{"compound": "carbon ditelluride", "space_group": "#60", "system": "ε_biax = +1.6% in the (001) plane", "method": "HSEsol", "theoretical smallest direct gap [eV]": 1.680, "orientationally averaged effective hole mass (harmonic average) [m0]": 0.516}
{"compound": "SrYLuF₈", "space_group": "#12", "method": "DFT (r2SCAN)", "atomic volume [Å³ per atom]": 13}
{"compound": "Na₂MoF₆", "space_group": "#162", "system": "ε_biax = +1.5% in the (10-10) plane", "method": "DFT (r2SCAN)", "c-axis length [Å]": 4.750, "density ρ [g/cm^3]": 3.513, "nearest-neighbor distance averaged over all atoms [Å]": 2.036, "distance from sodium to the closest atom in its first coordination shell [Å]": 2.260, "largest Na–ligand distance in the first coordination shell [Å]": 2.288, "εzz (z normal to the (10-10) plane) [%]": -1.833}
{"compound": "LT-TiPtGe", "system": "under +1.2% shear between [001] and [110]", "method": "DD-r²SCANH", "theoretical Eg [eV]": 1.4}